Computed values

r2SCAN on HSE06 geometries gives a substitutional indium dopant (In_C) in diamond (carbon) (charge +1, spin 1, about C3v symmetry, nucleus: C with 4 C at 1.52 to 1.54 Å, 3.67 Å from the atom with the most spin, mean of 6 alike) (remark: in a test radical the isotropic part was over 25% off the all-electron value) a ¹³C Fermi contact term a of 3.06 MHz and a b(¹³C) (where A∥ = a + 2b) of 1.06 MHz.

DD-PBE0 on HSE06 geometries gives a beryllium–boron defect pair (Be_Si–B_Si) in 4H-carborundum (4H polytype, charge 0, spin 1/2, on the hexagonal site of Si and the hexagonal site of Si, about C1 symmetry, nucleus: C with 4 Si at 1.89 to 1.93 Å, 3.06 Å from the atom with the most spin) (remark: the cell is far too small for this state) a ¹³C Fermi contact term a of 2.54 MHz, a b(¹³C) (where A∥ = a + 2b) of 3.27 MHz and a Voronoi spin population of the atom of 0.029 electrons.